{"compound": "TiRuAs", "space_group": "No. 62", "method": "r²SCAN", "N_3d(EF) of Ti in states/(eV·Ti atom)": 1.15, "N_4d(EF) of Ru in states/(eV·Ru atom)": 0.84, "N_4s(EF) of As in states/(eV·As atom)": 0.012, "N_4p(EF) of As in states/(eV·As atom)": 0.14}
{"compound": "Nb3MoRu2", "space_group": "No. 65", "method": "r²SCAN", "N_4d(EF) of Nb in states/(eV·Nb atom)": 0.65, "N_4d(EF) of Mo in states/(eV·Mo atom)": 0.22, "N_4d(EF) of Ru in states/(eV·Ru atom)": 0.61}
{"compound": "BaIrBi3", "space_group": "Pmn21", "method": "r2SCAN+rVV10", "N_5d(EF) of Ba in states/(eV·Ba atom)": 0.31, "N_5d(EF) of Ir in states/(eV·Ir atom)": 0.69, "N_6s(EF) of Bi in states/(eV·Bi atom)": 0.064, "N_6p(EF) of Bi in states/(eV·Bi atom)": 0.50}
{"compound": "MgNi4Si6", "space_group": "No. 121", "method": "r²SCAN", "N_3d(EF) of Ni in states/(eV·Ni atom)": 0.25, "N_3p(EF) of Si in states/(eV·Si atom)": 0.30}
{"compound": "Ag2RhIn", "space_group": "No. 123", "method": "r²SCAN", "N_4d(EF) of Ag in states/(eV·Ag atom)": 0.024, "N_4d(EF) of Rh in states/(eV·Rh atom)": 0.35, "N_5s(EF) of In in states/(eV·In atom)": 0.057, "N_5p(EF) of In in states/(eV·In atom)": 0.24}
{"compound": "Hf2NbSn", "space_group": "No. 123", "method": "r²SCAN", "N_5d(EF) of Hf in states/(eV·Hf atom)": 0.58, "N_4d(EF) of Nb in states/(eV·Nb atom)": 0.80, "N_5s(EF) of Sn in states/(eV·Sn atom)": 0.016, "N_5p(EF) of Sn in states/(eV·Sn atom)": 0.26}
{"compound": "Ca2MnPt7P3", "space_group": "No. 119", "method": "r²SCAN", "N_3d(EF) of Ca in states/(eV·Ca atom)": 0.13, "N_3d(EF) of Mn in states/(eV·Mn atom)": 0.11, "N_5d(EF) of Pt in states/(eV·Pt atom)": 0.28, "N_3p(EF) of P in states/(eV·P atom)": 0.32}
{"compound": "PrRu4B4", "space_group": "No. 142", "method": "r²SCAN", "N_5d(EF) of Pr in states/(eV·Pr atom)": 0.46, "N_4d(EF) of Ru in states/(eV·Ru atom)": 1.25, "N_2p(EF) of B in states/(eV·B atom)": 0.22}
{"compound": "Sr2Pt2GaAl", "space_group": "No. 72", "method": "r²SCAN", "N_4d(EF) of Sr in states/(eV·Sr atom)": 0.57, "N_5d(EF) of Pt in states/(eV·Pt atom)": 0.27, "N_4s(EF) of Ga in states/(eV·Ga atom)": 0.048, "N_4p(EF) of Ga in states/(eV·Ga atom)": 0.69, "N_3p(EF) of Al in states/(eV·Al atom)": 0.59}
{"compound": "Ti3Ni2Rh", "space_group": "No. 10", "method": "r²SCAN", "N_3d(EF) of Ti in states/(eV·Ti atom)": 1.09, "N_3d(EF) of Ni in states/(eV·Ni atom)": 0.51, "N_4d(EF) of Rh in states/(eV·Rh atom)": 0.29}
{"compound": "Ca6CuAu3", "space_group": "No. 11", "method": "r²SCAN", "N_3d(EF) of Ca in states/(eV·Ca atom)": 0.56, "N_3d(EF) of Cu in states/(eV·Cu atom)": 0.062, "N_5d(EF) of Au in states/(eV·Au atom)": 0.037}
{"compound": "MgAgZn2", "space_group": "No. 59", "method": "r²SCAN", "N_4d(EF) of Ag in states/(eV·Ag atom)": 0.032, "N_3d(EF) of Zn in states/(eV·Zn atom)": 0.004}
{"compound": "TaPd4Cu3", "space_group": "I4/mmm", "method": "r²SCAN", "N_5d(EF) of Ta in states/(eV·Ta atom)": 0.89, "N_4d(EF) of Pd in states/(eV·Pd atom)": 0.22, "N_3d(EF) of Cu in states/(eV·Cu atom)": 0.18}
{"compound": "Li2ZrSnSe4", "space_group": "No. 10", "method": "r²SCAN", "N_4d(EF) of Zr in states/(eV·Zr atom)": 0.51, "N_5s(EF) of Sn in states/(eV·Sn atom)": 0.090, "N_5p(EF) of Sn in states/(eV·Sn atom)": 0.005, "N_4p(EF) of Se in states/(eV·Se atom)": 0.056}
{"compound": "Sr16Ru15O48", "space_group": "No. 2", "method": "r²SCAN", "N_4d(EF) of Sr in states/(eV·Sr atom)": 0.017, "N_4d(EF) of Ru in states/(eV·Ru atom)": 0.62, "N_2p(EF) of O in states/(eV·O atom)": 0.096}
{"compound": "HfZrCu3", "space_group": "No. 63", "method": "r²SCAN", "N_5d(EF) of Hf in states/(eV·Hf atom)": 1.14, "N_4d(EF) of Zr in states/(eV·Zr atom)": 1.09, "N_3d(EF) of Cu in states/(eV·Cu atom)": 0.12}
{"compound": "Y4Pt3Ga16", "space_group": "P4/mmm", "method": "r²SCAN", "N_4d(EF) of Y in states/(eV·Y atom)": 0.25, "N_5d(EF) of Pt in states/(eV·Pt atom)": 0.14, "N_4s(EF) of Ga in states/(eV·Ga atom)": 0.067, "N_4p(EF) of Ga in states/(eV·Ga atom)": 0.14}
{"compound": "Ti2Pd3In2", "space_group": "No. 166", "method": "r²SCAN", "N_3d(EF) of Ti in states/(eV·Ti atom)": 0.99, "N_4d(EF) of Pd in states/(eV·Pd atom)": 0.18, "N_5s(EF) of In in states/(eV·In atom)": 0.026, "N_5p(EF) of In in states/(eV·In atom)": 0.26}
{"compound": "BaMn2Ge2", "space_group": "No. 139", "method": "r²SCAN", "N_5d(EF) of Ba in states/(eV·Ba atom)": 0.15, "N_3d(EF) of Mn in states/(eV·Mn atom)": 0.20, "N_4s(EF) of Ge in states/(eV·Ge atom)": 0.007, "N_4p(EF) of Ge in states/(eV·Ge atom)": 0.13}
{"compound": "PdPtSn2", "space_group": "P21/m", "method": "r²SCAN", "N_4d(EF) of Pd in states/(eV·Pd atom)": 0.18, "N_5d(EF) of Pt in states/(eV·Pt atom)": 0.21, "N_5s(EF) of Sn in states/(eV·Sn atom)": 0.093, "N_5p(EF) of Sn in states/(eV·Sn atom)": 0.34}
{"compound": "Ba2ZnAl4Ge3", "space_group": "No. 115", "method": "r²SCAN", "N_5d(EF) of Ba in states/(eV·Ba atom)": 0.26, "N_3d(EF) of Zn in states/(eV·Zn atom)": 0.007, "N_3p(EF) of Al in states/(eV·Al atom)": 0.22, "N_4s(EF) of Ge in states/(eV·Ge atom)": 0.054, "N_4p(EF) of Ge in states/(eV·Ge atom)": 0.11}
{"compound": "Mn2FeSnN", "space_group": "P4/mmm", "method": "r²SCAN", "N_3d(EF) of Mn in states/(eV·Mn atom)": 0.37, "N_3d(EF) of Fe in states/(eV·Fe atom)": 0.57, "N_5s(EF) of Sn in states/(eV·Sn atom)": 0.013, "N_5p(EF) of Sn in states/(eV·Sn atom)": 0.21, "N_2p(EF) of N in states/(eV·N atom)": 0.077}
{"compound": "C15 NbCo2", "method": "r²SCAN", "N_4d(EF) of Nb in states/(eV·Nb atom)": 0.70, "N_3d(EF) of Co in states/(eV·Co atom)": 0.60}
{"compound": "Ti6SnBi", "space_group": "No. 200", "method": "r²SCAN", "N_3d(EF) of Ti in states/(eV·Ti atom)": 1.13, "N_5s(EF) of Sn in states/(eV·Sn atom)": 0.013, "N_5p(EF) of Sn in states/(eV·Sn atom)": 0.17, "N_6s(EF) of Bi in states/(eV·Bi atom)": 0.019, "N_6p(EF) of Bi in states/(eV·Bi atom)": 0.13}